Crystal, Case, Theory, Remark, Quadrupole coupling C_Q of ¹⁷O [MHz]
a-InGaZnO₄ cooled at a rate of 3 × 10¹² K/s, "O atom (bonded to 3 Ga at 1.90 to 1.92 Å), undefected host, quenched structure no. 2", LAK on r2SCAN geometries, such values missed their lab check; a learned potential made the glass, 5.91